{"compound": "SnS on MoTeSe", "method": "r²SCAN+rVV10", "binding energy [meV/Å²]": 20.23, "spacing [Å]": 3.325, "interface dipole [eV]": -0.148}
{"compound": "AlGaAs2(100) [zincblende (110)] on a cubic HfO2(110) substrate", "method": "r²SCAN+rVV10 with HSE06 band edges", "valence offset (film less substrate) [eV]": 3.65, "conduction offset (film less substrate) [eV]": -0.03}
{"compound": "PtS(112) with a TeO2(100) overlayer", "method": "r²SCAN+rVV10", "work of separation [J/m²]": 0.91, "shortest distance across [Å]": 2.13, "interface dipole [eV]": -1.41}
{"compound": "largely disordered NbTl on amorphous ZrO2 with 4.5 O/nm² between them", "method": "r²SCAN with HSE06 band edges", "remark": "a learned potential made the glass; doubtful", "hole barrier [eV]": 3.725}